Calculated properties

r2SCAN meta-GGA gives Si [Fd-3m] (under a constant hydrostatic pressure of 4 GPa, in tension along [100], other stresses relaxed, stress and strain counted from the hydrostatic state) a transverse strain ε_[010] under an applied tensile strain of 1% of -0.3 %, a transverse strain ε_[010] under an applied tensile strain of 2.5% of -0.7 %, a transverse strain ε_[010] under an applied tensile strain of 5% of -1.4 %, a transverse strain ε_[010] under an applied tensile strain of 7.5% of -1.9 %, a transverse strain ε_[010] under an applied tensile strain of 10% of -2.5 % and a transverse strain ε_[010] under an applied tensile strain of 12.5% of -2.9 %.
r2SCAN meta-GGA predicts that Ta [Im-3m] (in tension along [111], other stresses relaxed) (remark: the structure may change to another form before the highest stress; past the first instability in r2SCAN) has a transverse strain ε_⊥ orthogonal to [11̄0] and the load under an applied tensile strain of 22.5% of -6.2 %, a transverse strain ε_⊥ orthogonal to [11̄0] and the load under an applied tensile strain of 25% of -6.6 %, a transverse strain ε_⊥ orthogonal to [11̄0] and the load under an applied tensile strain of 27.5% of -7.0 %, a transverse strain ε_⊥ orthogonal to [11̄0] and the load under an applied tensile strain of 30% of -7.4 %, a transverse strain ε_⊥ orthogonal to [11̄0] and the load under an applied tensile strain of 32.5% of -7.8 % and a transverse strain ε_⊥ orthogonal to [11̄0] and the load under an applied tensile strain of 35% of -8.3 %.
r2SCAN meta-GGA predicts that O₂Si [P3₁21, No. 152] (α-quartz structure, uniaxial tension along [21̄1̄0], all other stress components relaxed) has a transverse strain ε_[011̄0] under an applied tensile strain of 15% of -0.6 %, a transverse strain ε_[011̄0] under an applied tensile strain of 17.5% of -0.7 %, a transverse strain ε_[011̄0] under an applied tensile strain of 20% of -0.7 %, a transverse strain ε_[011̄0] under an applied tensile strain of 22.5% of -0.7 %, a transverse strain ε_[011̄0] under an applied tensile strain of 25% of -0.8 % and a transverse strain ε_[011̄0] under an applied tensile strain of 27.5% of -0.8 %.
r2SCAN meta-GGA predicts that an ordered alloy formed by replacing 1 out of every 6 Al atoms with Ga in AlN [P6₃mc, No. 186] (WZ structure, P31m Al₅GaN₆ cell, charge state q = 0, tension ∥ [0001], other σ_ij = 0) has a transverse strain ε_[21̄1̄0] under an applied tensile strain of 1% of -0.2 %, a transverse strain ε_[21̄1̄0] under an applied tensile strain of 2.5% of -0.4 %, a transverse strain ε_[21̄1̄0] under an applied tensile strain of 5% of -0.8 %, a transverse strain ε_[21̄1̄0] under an applied tensile strain of 7.5% of -1.0 %, a transverse strain ε_[21̄1̄0] under an applied tensile strain of 10% of -1.2 % and a transverse strain ε_[21̄1̄0] under an applied tensile strain of 12.5% of -1.3 %.